DFT results

a-SiO2 (1.4 free OH nm⁻²), etch step (*O)SiF3 + HF(g) + NH3(g) → *OH + NH3(g) + SiF4(g) (HF breaking the last Si-O back bond, with NH3 as the proton's relay; once the site has reacted with 2 HF), reaction site: Si, initial bonds to F: 1.56, 1.57 and 1.58 Å, to O: 1.59 Å, bond broken: 1.59 Å, cell area: 1.45 nm² | r2SCAN+rVV10 (remark: not checked against measurements; one patch of a glass that a learned potential made; one site of one small amorphous model; the surface is metastable, as it has a lower form) | total adsorption energy of the two co-adsorbed reactants (negative for exothermic adsorption): -1.64 eV | ΔE (separated reactants → separated products): 0.04 eV